Compound & Space group & System & Functional & Thermopower at 300 K for a doping level of 1e+18 cm⁻³ [uV/K] & Thermopower at 300 K for a doping level of 1e+19 cm⁻³ [uV/K] & Thermopower at 300 K for a doping level of 1e+20 cm⁻³ [uV/K] & Thermopower at 300 K for a doping level of 1e+21 cm⁻³ [uV/K] \\
\hline
InO$_{5}$SrTa & C2/c & hole-type charge carriers & r²SCAN+SOC & 692 & 494 & 298 & 117 \\